First-principles data

perturbation theory (r2SCAN) gives Cd2S3Zn (space group Cc) an electronic permittivity, as AMSET was given it of 5.5.